First-principles data

| crystal | system | theory | remark | segregation energy from the fifth atomic layer to the top atomic layer (a covered site) (negative if favourable) [eV] |
|---|---|---|---|---|
| GaN(0001)-2×2, N adatom structure, H-covered | neutral Be atom on Ga's site, lateral cell area of 1.05 nm² | rev-vdW-DF2//r²SCAN+rVV10 | r2SCAN+rVV10 missed its lab check; may include the trapping of the dopant's carrier; the polar slab has an unscreened field | 0.20 |